DFT-r2SCAN predicts that a Ga atom (neighbours O at 1.86, 1.88, 1.90, 2.05 and 2.10 Å; nearest metal Zn at 3.08 Å; 4.56 Å from the defect) at an O vacancy with one H 3.7 Å away (charge 0; as H on metal; the missing O was bonded to 3 Ga; the metals nearest to the vacant site are Ga at 1.5 Å, Zn at 2.1 Å, Ga at 2.6 Å, Ga at 3.1 Å and In at 4.0 Å) in amorphous phase of In-Ga-Zn-O with 1:4:1 cation stoichiometry (remark: not checked against measurements; a learned potential made the glass; this method's Ga and In couplings were 30 to 70% too small in two measured radicals; the isotropic part lacks core polarization; this form is never the stable one in HSE06) has an isotropic ⁶⁹Ga hyperfine coupling of 25.1 MHz, a principal ⁶⁹Ga hyperfine value (smallest in size) of 24.1 MHz, a principal ⁶⁹Ga hyperfine value (middle in size) of 24.6 MHz and a principal ⁶⁹Ga hyperfine value (largest in size) of 26.6 MHz.